Simulation summary

formula	space group	case	functional	result
IGZO	-	primary knock-on oxygen atom, layered, Ga/Zn-ordered structure, axes b < a < c, bonded to 2 Ga and 2 Zn, 182-atom cell at 0 K, kicked about 3° off the line of one of its bonds, towards that neighbour, 3° from pointing at a bonded neighbour, 82° from the c axis, on a line that passes 0.1 Å from the Ga atom 1.9 Å ahead	r2SCAN molecular dynamics	highest kinetic energy reached by any atom except the primary knock-on atom after a recoil of 11.9 eV 5.3 eV; highest kinetic energy reached by any atom except the primary knock-on atom after a recoil of 14.3 eV 6.5 eV; highest kinetic energy reached by any atom except the primary knock-on atom after a recoil of 17.2 eV 8.0 eV; highest kinetic energy reached by any atom except the primary knock-on atom after a recoil of 20.6 eV 9.8 eV; highest kinetic energy reached by any atom except the primary knock-on atom after a recoil of 24.8 eV 12.1 eV; highest kinetic energy reached by any atom except the primary knock-on atom after a recoil of 29.7 eV 14.8 eV
gallium arsenide	No. 216	primary knock-on arsenic atom, bonded to 4 Ga, 144-atom cell at 0 K, kicked about 3° off [110], 33° from pointing at a bonded neighbour, on a line that passes 0.2 Å from the As atom 4.0 Å ahead	r2SCAN molecular dynamics	highest kinetic energy reached by any atom except the primary knock-on atom after a recoil of 15.7 eV 4.1 eV
hafnium oxide	-	primary knock-on oxygen atom, monoclinic baddeleyite structure, axes a < b < c, β = 99°, bonded to 3 Hf, 192-atom cell at 0 K, kicked about 3° off [001], 69° from pointing at a bonded neighbour, on a line that passes 1.0 Å from the O atom 2.6 Å ahead	r2SCAN molecular dynamics	highest kinetic energy reached by any atom except the primary knock-on atom after a recoil of 11.9 eV 2.9 eV; highest kinetic energy reached by any atom except the primary knock-on atom after a recoil of 14.3 eV 3.1 eV; highest kinetic energy reached by any atom except the primary knock-on atom after a recoil of 17.2 eV 2.9 eV; highest kinetic energy reached by any atom except the primary knock-on atom after a recoil of 20.6 eV 2.3 eV; highest kinetic energy reached by any atom except the primary knock-on atom after a recoil of 22.6 eV 1.7 eV
boron nitride	-	primary knock-on boron atom, hexagonal BN structure, bonded to 3 N, 192-atom cell at 0 K, at r2SCAN+rVV10's lattice, kicked about 3° off [11-20], 33° from pointing at a bonded neighbour, on a line that passes 0.1 Å from the B atom 2.5 Å ahead	r2SCAN molecular dynamics	highest kinetic energy reached by any atom except the primary knock-on atom after a recoil of 88.7 eV 36.3 eV